Simulation summary

RPBE predicts that boundary diffusion of Ti along the Σ13 (431)[-111] symmetric tilt GB in body-centered cubic Mo (remark: the same calculation in r2SCAN missed its lab check) has a segregation energy relative to the most stable site in bulk Mo (negative = favourable) of -0.05 eV.

r2SCAN meta-GGA predicts that an O atom (of a hydroxyl; neighbours Ga at 2.06 Å (which has 6 O), Zn at 2.07 Å (4 O), Ga at 2.25 Å (5 O); H at 0.971 Å; 0.97 Å from the defect) at interstitial H (charge +1; as a hydroxyl; nearest metals Ga at 2.3 Å, Zn at 2.3 Å, Ga at 2.6 Å, Ga at 2.7 Å and Ga at 2.8 Å) in amorphous gallium zinc oxide with an atomic Ga:Zn ratio of 5:1 (remark: such values missed their lab check; a learned potential made the glass; includes a lasting rearrangement of the glass) has a C_Q(¹⁷O) of -6.34 MHz and an electric field gradient asymmetry parameter of 0.48.

RPBE//r2SCAN+rVV10 predicts that a neutral S atom on Si's site in clean Si(001)-2×1 with its top two layers of Ge (2.36 nm² cell) (remark: r2SCAN+rVV10 missed its lab check; includes a rearrangement of the surface; may include the trapping of the dopant's carrier) has a segregation energy from layer 9 to layer 4 (beneath a dimer row), negative if favorable of -1.33 eV.

r2SCAN+rVV10 gives a shorted capacitor of polar (Pca21) HfO2 (111) between Ru(0001) electrodes (6 cation planes thick, hcp Ru strained to fit the film, abrupt single-domain model, polarization counted from cubic fluorite, with 1 O removed for each outermost cation at its top interface, polarized toward the top interface, planes counted from the interface that the polarization points away from) (remark: not checked against measurements) an out-of-plane polar cation–anion displacement in cation layer 1 of 0.12 Å, an out-of-plane polar cation–anion displacement in cation layer 2 of 0.15 Å, an out-of-plane polar cation–anion displacement in cation layer 3 of 0.15 Å, an out-of-plane polar cation–anion displacement in cation layer 4 of 0.15 Å and an out-of-plane polar cation–anion displacement in cation layer 5 of 0.13 Å.